{"formula": "monoclinic Si2CO6", "sg": "C2", "case": "uniaxial strain ε = +2% along [010]", "xc": "PBE", "a-axis length [angstrom]": 7.652, "lattice parameter b [angstrom]": 4.977, "c lattice constant [angstrom]": 5.102, "density ρ [g/cm^3]": 2.807, "average distance from each atom to its closest neighbor [angstrom]": 1.496, "shortest O–neighbor distance in the first coordination shell [angstrom]": 1.397}
{"formula": "monoclinic NiCu5", "sg": "C2/m", "case": "biaxial ε_∥ = +1%, (001) plane", "xc": "PET-OMAD-S (machine-learned potential)", "mean atomic volume [Å3/atom]": 11.3}
{"formula": "Sn2S3Se", "sg": "Cm", "case": "+1.5% biaxial strain in the (100) plane", "xc": "PBE+D3(BJ)", "maximum first-shell bond length around selenium [angstrom]": 2.711, "relative change in the (100) interplanar spacing [%]": -1.550}
{"formula": "SbBN2", "sg": "C2/m", "case": "on the lattice of AlBN2", "xc": "rev-vdW-DF2", "near-Fermi-level density of states (DOS, window half-width ≈ 0.2 eV) [states/eV per atom]": 0.148}
{"formula": "orthorhombic B2NP", "sg": "Pmm2", "case": "pressurized to 1.5 GPa", "xc": "HSE06@PBE", "computed VBM–CBM gap [eV]": 1.87}
{"formula": "cubic MnCr2O4", "sg": "Fd-3m", "case": "cell parameters taken from CuCr2O4", "xc": "PBEsol", "total magnetic moment per atom [μ_B/atom]": 0.14, "experimental value": "unstrained MnCr2O4 (spinel, Fd-3m): saturation moment per atom 0.171 μB (net moment below Curie temperature, conical spiral structure)"}
{"formula": "monoclinic CoNiO2", "sg": "P2/m", "case": "biaxial ε_∥ = +2.4%, (001) plane", "xc": "r2SCAN", "maximum local spin moment [μB]": 2.552}
{"formula": "orthorhombic ordered Hf0.5Ti0.5Ga2", "sg": "Pmmm", "xc": "PBE", "mean atomic volume [Å3/atom]": 17.2}